Simulation summary

Calculations on Al4P3N (space group P-43m) with DFT (r2SCAN) yield a formation enthalpy of -0.77 eV atom⁻¹.
Calculations on rhombohedral K₂InBiI₆ (space group R3̄) with DFT (r2SCAN) yield a formation enthalpy of -1.13 eV atom⁻¹.